Calculated properties

Compound	Space group	System	Method	Remark	Result	expt.
Y₂NiAs₂ (112̄0)	P6₃/mmc, No. 194	slab thickness = 8.1 Å	HSE06	-	calculated lowest direct band-gap energy E_dir 0.570 eV	-
rutile magnesium fluoride	-	-	r²SCAN+D4	-	calculated E_g 8.12 eV	band gap 12.2 eV
TaRuCu₂ (100)	I4/mmm, No. 139	slab thickness = 9.1 Å	r2SCAN	-	mean distance to the closest neighbouring atom 2.527 Å; film thickness (nucleus to nucleus) 7.207 Å; shortest nearest-neighbor distance 2.463 Å	-
Co₂Ni₃Al₅	C2/m, No. 12	-	PBEsol+SOC	-	DOS within ~0.4 eV of E_F 0.588 states/eV per atom	-
H3CuZnO3Cl	P21/m	neutral H vacancy (site 1 of 2), 36-atom cell	HSE06	-	calculated energy gap between occupied and unoccupied states 1.337 eV; net μ_spin per cell 3 Bohr magnetons; largest local magnetic moment (spin contribution) 0.764 Bohr magnetons	-
Mg₂CdO₃ (010)	Cc, No. 9	slab thickness = 5.0 Å	r2SCAN	-	E_surf 1.27 J/m^2	-
Zr₃Ti₃Au₂	Pmm2, No. 25	Zr(Au)⁰ (site 1 of 2), periodic cell with 32 atoms	BEEF-vdW	-	DOS within ~0.4 eV of E_F 1.237 states/eV per atom	-
LuAu3	Pmmn	(100) surface, 9.8 Å film	PBEsol	doubtful	DOS within ~0.2 eV of E_F 0.390 states/eV per atom	-
InCu3Au4Sn4	C2/m	(100) surface, 19.9 Å film	r2SCAN	-	mean distance to the closest neighbouring atom 2.707 Å; film thickness (nucleus to nucleus) 18.03 Å; shortest nearest-neighbor distance 2.574 Å	-
Zr₅N₅O₂	C2/m, No. 12	Nᵢ⁰, pure-element reservoirs, 36-atom supercell	LDA	doubtful: it includes the strain energy of another functional's geometry	ΔE_f 1.39 eV	-
Ba₆IrPt	R3̄, No. 148	-	HSE06	-	calculated E_g 0.00 eV	-
Fe₃Co₂Pt₄Ni	Pmm2, No. 25	-	HSE06	-	calculated E_g 0.00 eV	-
iridium trifluoride (101̄0)	R3̄c, No. 167	slab thickness = 4.3 Å	PBEsol	doubtful	E_vac − E_F 7.11 eV	-
Sb₂AsS₂	C2/m, No. 12	Ru(Sb) (3-fold site), substituted fraction x = 1/12	rVV10	doubtful: the moment doesn't fit the electron count, so bands are partly filled on this k-mesh	DOS within ~0.4 eV of E_F 0.254 states/eV per atom; spin polarization P close to the Fermi level -12.77 %; net μ_spin per cell 0.847 Bohr magnetons; largest local magnetic moment (spin contribution) 0.414 Bohr magnetons	-
gallium(III) selenide	C2/m, No. 12	two-dimensional crystal, 2 monolayers	r²SCAN+D3(BJ)	-	mean distance to the closest neighbouring atom 2.399 Å; vertical distance between the top and bottom atoms 10.98 Å; average interlayer spacing 6.718 Å	-
Sc₃RhCo₂	P4/mmm, No. 123	-	HSE06	doubtful: it includes the strain energy of another functional's geometry	formation energy per atom -0.71 eV per atom	-
TiNiP	Pnma, No. 62	-	r²SCAN+rVV10	-	DOS within ~0.4 eV of E_F 0.635 states/eV per atom	-
MgLa2Pt3Zn4	C222	Ag substituting for Zn (site 1 of 3), 1 in 12	PET-MAD-S 1.6 (machine-learned potential)	-	energy of substitution 0.67 eV	-
YScAgCu	F-43m	-	SevenNet-l3i5 (machine-learned potential)	-	Hill-averaged shear modulus G_H 21.16 GPa; Young's modulus (Voigt–Reuss–Hill average) 57.68 GPa; stiffness matrix element C11 95.65 GPa; stiffness matrix element C12 57.57 GPa; stiffness matrix element C44 22.70 GPa; ν_VRH 0.363	-
TiTa₂NbC₄ (100)	I4̄m2, No. 119	slab thickness = 8.8 Å	HSE06	-	calculated E_g 0.00 eV	-
Sr₂MnZnO₂S₂	Cm, No. 8	-	r²SCAN+rVV10	-	calculated widest band gap in the vicinity of the Fermi level 2.144 eV; calculated energy gap between occupied and unoccupied states 2.144 eV	-
Bi₅Sb₇ (010)	Cm, No. 8	slab thickness = 6.6 Å	r2SCAN	-	E_surf 0.46 J/m^2	-
NbW₂S₃Se₃	P3m1, No. 156	V(W)⁰ (site 2 of 2), periodic cell with 36 atoms	HSE06	doubtful: the cells may differ in a second way, such as a distortion that only some of them made, so their differences needn't come from the stated change	DOS within ~0.4 eV of E_F 0.350 states/eV per atom	-
3R-cuprous ferrite	-	-	PBEsol	doubtful: it relaxed to a cell whose proportions differ from the given one's by over 8%	DOS within ~0.4 eV of E_F 0.622 states/eV per atom; spin polarization P close to the Fermi level -87.59 %; largest local magnetic moment (spin contribution) 0.995 Bohr magnetons	ordered moment 4.4 μB (delafosite, for Fe)
RuCuZn₂	Fm3̄m, No. 225	-	PET-OMat-S (machine-learned potential)	-	formation energy per atom -0.02 eV per atom	-
Rh₃NiGa₂ (110)	P4/mmm, No. 123	slab thickness = 4.2 Å	HSE06	doubtful: it includes the strain energy of another functional's geometry	E_surf 1.72 J/m^2	-
BaPdCuGa₂	Cmme, No. 67	Ni(Pd), substituted fraction x = 1/6	PBEsol	-	DOS within ~0.4 eV of E_F 0.559 states/eV per atom	-
Rh₁₂CoNi₃	P4/mmm, No. 123	Ir(Rh) (site 1 of 5), 8.33% Ir doping	PBEsol+DMFT	-	highest long-lived on-site d-electron moment in the paramagnetic (PM) phase 0.839 Bohr magnetons; instantaneous d-shell moment (maximum over sites) 1.690 Bohr magnetons	-
In₂Al₂PSb₃	P4̄m2, No. 115	V(P)⁰, pure-element reservoirs, 32-atom supercell	PET-OMat-S (machine-learned potential)	-	ΔE_f 2.11 eV	-
plutonium trichloride (0001)	P6₃/m, No. 176	slab thickness = 4.2 Å	PBEsol	-	E_surf 0.09 J/m^2	-
Ga₇AlP₄As₄	P3m1, No. 156	-	MACE-MPA-0+D3(BJ) (machine-learned potential)	-	stiffness matrix element C44 32.04 GPa; ν_VRH 0.301; hardness (Vickers, empirical estimate) 5.753 GPa	-
La5YO9	P31m	Sr substituting for La (7-fold site), 1 in 10	r²SCANh	-	calculated widest band gap in the vicinity of the Fermi level 4.814 eV; net μ_spin per cell 1 Bohr magnetons; largest local magnetic moment (spin contribution) 0.110 Bohr magnetons	-